Y₄Au₃Zn(110) [P4/mmm, No. 123], 10.1 Å film by DFT (r2SCAN) -> avg. NN distance rNN 2.964 angstrom, vertical distance between the film's topmost and bottommost nuclei 7.667 angstrom, minimum distance between any two atoms 2.930 angstrom
NiAs-type NbS [P63/mmc], (10-10) surface, 14.1 Å film by DFT (r2SCAN) -> avg. NN distance rNN 2.465 angstrom, vertical distance between the film's topmost and bottommost nuclei 13.40 angstrom, minimum distance between any two atoms 2.347 angstrom